amorphous InGaZnO4, O atom (bonded to 1 In and 2 Ga; 2.81 Å from the defect) at an O vacancy (charge +2; the missing O was bonded to 1 In, 2 Ga and 1 Zn; nearest metals In at 2.3 Å, Zn at 2.3 Å, Ga at 2.4 Å, Ga at 2.7 Å and Ga at 2.9 Å) | r²SCAN (remark: not checked against measurements; a learned potential made the glass; includes a lasting rearrangement of the glass; without the cell's charged background, about 0.2 eV higher per unit of positive charge; with the core hole its sign may differ) | initial-state O 1s core-level shift (CLS) from the mean O binding energy in the defect-free film -0.31 eV | change in the atom's initial-state O 1s binding energy on introducing the defect 0.25 eV